Computed values

Q: What does r²SCAN give for Ta3W (space group Immm)?
A: The net magnetization is 0.00 μ_B/atom.

Q: What does r²SCAN give for RhB (space group I4_1md, tetragonal)?
A: The net magnetization is 0.00 μ_B/atom.

Task: estimate the r2SCAN+rVV10 result for Pt2In2Te5 (space group P6_3/mmc, hexagonal).
Answer: net magnetization 0.00 μ_B/atom

Task: estimate the r²SCAN result for Cu2RuO6 (space group P2/m, monoclinic).
Answer: net magnetization 0.00 μ_B/atom

Task: estimate the r²SCAN result for RuOs3O8 (space group Immm, orthorhombic).
Answer: net magnetization 0.01 μ_B/atom

Task: estimate the r2SCAN+rVV10 result for TlFeTe2 (space group P2_1/c, monoclinic).
Answer: net magnetization 0.00 μ_B/atom

Q: What does r²SCAN give for BaBe5P4 (space group P-1, triclinic)?
A: The net magnetization is 0.00 μ_B/atom.

Task: estimate the r2SCAN+rVV10 result for Na2BeS2 (space group Ibam, orthorhombic).
Answer: net magnetization 0.00 μ_B/atom

Task: estimate the r2SCAN+rVV10 result for RuSbS (space group P2_1/c, monoclinic).
Answer: net magnetization 0.00 μ_B/atom

Q: What does r²SCAN give for La3InO6 (space group P2_1/c, monoclinic)?
A: The net magnetization is 0.00 μ_B/atom.

Q: What does r²SCAN give for Sc4BN5 (space group P2_1, monoclinic)?
A: The net magnetization is 0.00 μ_B/atom.

Q: What does r2SCAN+U give for V4O4(PO4)F (space group P4/n, tetragonal)?
A: The net magnetization is 0.00 μ_B/atom.

Q: What does r²SCAN give for Ca2Gd2O5 (space group C2/m, monoclinic)?
A: The net magnetization is 0.00 μ_B/atom.

Task: estimate the r2SCAN+U result for Y2Co(SO4)2(TeO3)2 (space group P-1, triclinic) (remark: the magnetic order is undecided).
Answer: net magnetization 0.14 μ_B/atom

Task: estimate the r2SCAN+rVV10 result for Sr3O2(SO4) (space group Ccce, orthorhombic).
Answer: net magnetization 0.00 μ_B/atom

Task: estimate the r2SCAN+rVV10 result for YRhOsS5 (space group P63mc).
Answer: net magnetization 0.00 μ_B/atom